{"formula": "HfZrO4", "sg": "Pc", "case": "Y on Hf's site next to Y on Zr's site, polar orthorhombic phase, Hf and Zr in alternate (001) planes, charge 0", "xc": "r2SCAN", "remark": "such values missed their lab check", "initial-state O 1s core-level shift ΔEB with respect to the perfect crystal for the atom at 1.2 Å from the defect centre [eV]": -0.36, "initial-state O 1s core-level shift ΔEB with respect to the perfect crystal for the atom at 1.8 Å from the defect centre [eV]": -0.30, "initial-state O 1s core-level shift ΔEB with respect to the perfect crystal for the atom at 2.4 Å from the defect centre [eV]": -0.30, "initial-state O 1s core-level binding-energy shift relative to the perfect crystal (single atom 2.8 Å from the defect center, lower value of the 2 inequivalent sites at that distance) [eV]": -0.26, "O 1s BE shift vs. defect-free bulk in the initial-state approximation (single atom 2.8 Å from the defect centre, higher-valued of 2 environments at this distance) [eV]": -0.10, "initial-state O 1s core-level shift ΔEB with respect to the perfect crystal for the atom at 2.9 Å from the defect centre [eV]": -0.33}